HSE06+D3 run on ordered Hg0.8Zn0.2Te (R3m) finished: heat of formation = -0.25 eV atom⁻¹
r2SCAN run on AlCr2B2 MAB phase finished: heat of formation = -0.39 eV atom⁻¹
r2SCAN run on Ag2Pd14Te9 (I4/m) finished: heat of formation = -0.33 eV atom⁻¹
r²SCANh run on inverse trirutile Cr2WO6 (P42/mnm) finished: heat of formation = -2.42 eV atom⁻¹
r2SCAN run on RhV7 (Im-3m) finished: heat of formation = -0.19 eV atom⁻¹
r2SCAN run on Mg6Ge2Si (Immm) finished: heat of formation = -0.30 eV atom⁻¹
HSEsol run on Nb2RbPSe10 (Pc) finished: heat of formation = -0.72 eV atom⁻¹
r²SCAN+rVV10 run on In2CdGeN4 (Pmn2_1) finished: heat of formation = -0.16 eV atom⁻¹
r²SCAN+rVV10 run on Magnéli phase V5O9 (P-1) finished: heat of formation = -2.72 eV atom⁻¹; vs experimental value: formation enthalpy = -3380.4 kJ/mol (298 K)
r²SCAN+rVV10 run on B2 YAu (Pm-3m) finished: heat of formation = -0.90 eV atom⁻¹
r2SCAN run on Ru2LaP2 (I4/mmm) finished: heat of formation = -1.15 eV atom⁻¹
r2SCAN run on Al2CuTi3N (Fd-3m) finished: heat of formation = -0.92 eV atom⁻¹